{"formula": "W at the grain boundary of a Σ7 (321)[-111] symmetric tilt bicrystal of bcc Mo", "case": "1.08 solute atoms/nm²", "xc": "RPBE", "remark": "the same calculation in r2SCAN missed its lab check; the solute's site lies off the boundary plane", "lowest segregation energy E_seg,min with respect to the most stable solute site in bulk Mo (negative if bound) [eV]": 0.02}